Calculated properties

Compound & System & Method & Remark & Average DOS within approximately ±0.4 eV of the Fermi level [states/eV per atom] & Total spin moment per cell [μB] \\
\hline
C15 YbCo2 & Vac_Yb^{×}, 24-atom cell & PBEsol & doubtful & 2.699 & 22.66 \\